Simulation summary

Within r²SCAN+rVV10, SrAgMnTe3 (space group P2_1/m) is found to have a net magnetic moment of 0.67 μB per atom.
Within r²SCAN+U, Cs3Pu(PO4)2 (space group C2/m) is found to have a net magnetic moment of 0.36 μB per atom.
GdAsO (space group Imm2) was studied in DFT-r2SCAN, where its net magnetic moment equals 0.00 μB per atom.
Na2PuCuSb2 (space group Pmc2_1) was studied in r²SCAN+rVV10, where its net magnetic moment equals 0.00 μB per atom.
MnPd3Cu2 (space group P-3m1) was studied in DFT-r2SCAN, where its net magnetic moment equals 0.79 μB per atom.
Within r²SCAN+rVV10, CsCuNpS3 (space group Cmcm) is found to have a net magnetic moment of 0.50 μB per atom.
CrSbO4 (space group P21/c) was studied in r²SCAN+U, where its net magnetic moment equals 0.00 μB per atom.
NiCoSe2 (space group P-4m2) was studied in r²SCAN+rVV10, where its net magnetic moment equals 0.02 μB per atom.
CsBa2Cr2H11 (space group I4/mmm) was studied in DFT-r2SCAN, where its net magnetic moment equals 0.00 μB per atom.
Within DFT-r2SCAN, SrAgCu2F8 (space group I-4) is found to have a net magnetic moment of 0.08 μB per atom.
Within DFT-r2SCAN, Mg2Pd6Pt (space group P4_2/mnm) is found to have a net magnetic moment of 0.06 μB per atom.
Within r²SCAN+rVV10, Rb3UPu2Se6 (space group C2/m) is found to have a net magnetic moment of 1.08 μB per atom.